Calculated properties

compound  space group  functional  elastic constant C44 [GPa]  Poisson's ratio (Hill average)  longitudinal speed of sound in a polycrystal [km/s]  transverse speed of sound in a polycrystal [km/s]  elastic Debye temperature [K]
Pd2CuSb  P3m1  PET-OMat-S (machine-learned potential)  52.04  0.393  3.703  1.557  202.3